Ca3PBr3 (Pm-3m); DFT-r2SCAN; calculated Eg^dir 2.00 eV
Ti4As5 (P-6m2, #187); DFT-r2SCAN; calculated Eg 0.00 eV
Tl3BO3 (P63/m), interstitial H; the study of a defect (r2SCAN+rVV10, against HSE06's band edges); defect formation energy (DFE) with EF at the center of the band gap, under defect-favoring growth conditions 1.10 eV
BaNiAs (P213, #198); DFT-PBEsol; ΔEf -0.77 eV/atom
Ni3Zn/Co/Ni(111) at +2% strain, 210 °C; RPBE; lowest energy of exchange with the subsurface layer 0.18 eV; E_ads,CO -1.45 eV
cubic perovskite CsHgCl3; DFT-HSE06; calculated Eg^dir 2.01 eV
monoclinic indium niobate; DFT-HSE06; calculated Eg 4.84 eV
Hg4SF6 (Fd-3m); DFT-r2SCAN; crystal density 8.50 g/cm3; energy relative to competing phases 20 meV atom⁻¹; cohesive energy 2.30 eV/atom
Ta2Pd (P4/nmm, #129); DFT-r2SCAN; ΔEf -0.27 eV/atom
α-quartz GeO2 (P3121); DFT-r2SCAN; magnetic moment 0.00 Bohr magnetons per atom
10 micron thick silicon with a doping level of 2E14/cm³ and containing S-Ga centers; VASP (PBE, full mesh); first defect level above the valence band maximum 0.791 eV; energy of the last level below the conduction-band edge 0.363 eV; log10(J_dark) -17.8 A/cm²
Ba2CuO2I (Pmmn), gap: HSE06, wavelength: 589, thickness: 500; r2SCAN+rVV10 with independent particles and HSE06's gap; high-frequency dielectric constant ε∞ in the independent-particle approximation 3.53
CaZn2P2 (P-3m1, #164); DFT-HSE06; calculated Eg 1.51 eV
ordered CsI0.5Br0.5 (P4/mmm, #123), Ba_Cs defect; DFT-HSE06; EA − E_VBM of the defect (HSE06) 4.92 eV
PbSbO3Cl (R-3, #148); a calculation of effective masses (r2SCAN on HSE06+D3's structure, without spin-orbit coupling); hole effective mass in the lightest direction 4.13 mₑ; largest principal effective mass of holes 5.03 mₑ; separation ΔE between the top valence band and the next lower band at the hole band edge 0.69 eV; minimum interband spacing to the next-higher band over near-edge electron states 1.17 eV; smallest energy separation to the next band among states near the valence band maximum 0.29 eV
Cs2ZnO2 (C2/m); DFT-r2SCAN; crystal density 4.71 g/cm3; cohesive energy 3.11 eV/atom